First-principles data

formula, symmetry, system, method, result
RbTa2Se4, "P-6m2, no. 187", no spin, DFT (PBE), density 6.73 g/cc; E_coh 4.92 eV/atom; density of states at the Fermi level 0.37 per eV per atom
GdZnSi, "P63/mmc, no. 194", -, r2SCAN meta-GGA, ΔH_f -0.69 eV/atom